HSE predicts that Sc on La's site in hexagonal La2O3 (P-3m1) (charge -1, spin 1/2, about Cs symmetry, nucleus: Sc with 4 O at 2.00 to 2.02 Å, part of the defect, 3.52 Å from the atom with the most spin) (remark: transition-metal guests' couplings missed their lab check; the cell is far too small for this state) has a smallest-magnitude principal value of the ⁴⁵Sc hyperfine tensor of 10.7 MHz, an eigenvalue of the hyperfine matrix A(⁴⁵Sc) with the middle absolute value of 12.2 MHz, a largest-magnitude principal value of the ⁴⁵Sc hyperfine tensor of 12.3 MHz and a ⁴⁵Sc contact hyperfine coupling due to core spin polarization of -1.70 MHz.

HSE gives a scandium substitutional on tin (Sc_Sn) in rutile SnO2 (P4_2/mnm) (charge +1, spin 1, about C2v symmetry, nucleus: Sc with 6 O at 2.01 to 2.27 Å, part of the defect, 2.27 Å from the atom with the most spin) (remark: transition-metal guests' couplings missed their lab check) a smallest-magnitude principal value of the ⁴⁵Sc hyperfine tensor of -10.3 MHz, an eigenvalue of the hyperfine matrix A(⁴⁵Sc) with the middle absolute value of -10.7 MHz, a largest-magnitude principal value of the ⁴⁵Sc hyperfine tensor of -11.2 MHz and a ⁴⁵Sc contact hyperfine coupling due to core spin polarization of 1.20 MHz.

HSE gives the aluminum-scandium pair (Al_Zr–Sc_Hf) in ordered Hf0.5Zr0.5O2 (Pc) (polar orthorhombic phase, Hf and Zr in alternate (001) planes, charge -1, spin 1/2, about C1 symmetry, nucleus: Sc with 7 O at 2.04 to 2.41 Å, part of the defect, 2.41 Å from the atom with the most spin) (remark: transition-metal guests' couplings missed their lab check; this charge is never the stable one) a smallest-magnitude principal value of the ⁴⁵Sc hyperfine tensor of -2.95 MHz, an eigenvalue of the hyperfine matrix A(⁴⁵Sc) with the middle absolute value of -5.68 MHz, a largest-magnitude principal value of the ⁴⁵Sc hyperfine tensor of -5.88 MHz and a ⁴⁵Sc contact hyperfine coupling due to core spin polarization of 0.62 MHz.